DFT results

Mn2PtPd5 (#123), +1.6% biaxial strain parallel to (110) / WC / total magnetic moment per atom 1.08 μ_B/atom
Al3FeCo2Ni2 (#107), +0.8% [100] uniaxial strain / MACE-MPA-0 (machine-learned potential) / strain-induced change in total energy 0.480 meV atom⁻¹ / longitudinal stress in uniaxial tension (+) or compression (−) 1.636 GPa
Sn2TiS3Se3 (#156) / PBE0 / calculated band gap E_g 1.62 eV
BeCd4Zn3Te8 (#6) / PBE+D3(BJ) / electron band mass 0.11 m0
RhNi2 (#164) / DFT-LDA / electronic density of states near the Fermi level (within about 0.2 eV) 1.901 states/eV per atom / ⟨v_F⟩ 2.493 10⁵ m/s / spin polarisation of the electronic states near the Fermi level -25.46 % / max. atomic spin moment m_s 0.581 Bohr magnetons
RuAu4 (#166) / DFT (PBE) / electronic density of states near the Fermi level (within about 0.2 eV) 0.677 states/eV per atom / spin polarisation of the electronic states near the Fermi level 3.85 % / max. atomic spin moment m_s 0.903 Bohr magnetons
Ag6Ti2MnF18 (P-3m1) / PBE+U / average volume per atom 15.9 Å³/atom
Sr2HfNbO6 (#123) / r2SCAN+D3(BJ)-ATM / electronic density of states near the Fermi level (within about 0.2 eV) 0.230 states/eV per atom
ordered Sr0.5Ca0.5TiO3 (#121) / DFT (PBE) / lowest zone-centre optic mode frequency (negative when imaginary) -141.2 1/cm
Mg2Pt3O8 (#166), +1% biaxial strain parallel to (10-10) / DFT (PBEsol) / strain-induced change in total energy 1.573 meV atom⁻¹ / average in-plane stress (tensile positive) 2.444 GPa
YGaN2 (#166) / r2SCAN+rVV10 (remark: doubtful: it includes the strain energy of another functional's geometry) / enthalpy of formation -1.07 eV per atom
HfZr2GeO8 (C222) / DFT (r2SCAN) / calculated band gap E_g 4.25 eV